First-principles data

gas-phase bond fission of InCl(NH3) yielding In(NH3) + Cl by ωB97M-V//ωB97X-D3(BJ) (remark: not checked against measurements) => bond dissociation energy at 0 K 4.58 eV
gas-phase bond fission of VBr4 yielding VBr3 + Br by CCSD(T)//ωB97X-D3(BJ) (remark: not checked against measurements; some of this molecule's thresholds have a large triples correction) => bond dissociation energy at 0 K 2.65 eV
the gas-phase dissociation GeHCl2 → GeCl2 + H by PBE0-D3(BJ)//ωB97X-D3(BJ) (remark: not checked against measurements) => bond dissociation energy at 0 K 1.30 eV
bond breaking in a free OsCl molecule to give neutral Os and Cl atoms by ωB97M-V//ωB97X-D3(BJ) (remark: not checked against measurements; includes a large, rough spin-orbit shift) => bond dissociation energy at 0 K 3.53 eV